DFT results

compound; space group; functional; computed minimum direct band gap [eV]
CsRhSe2; R-3m; HSE06; 1.781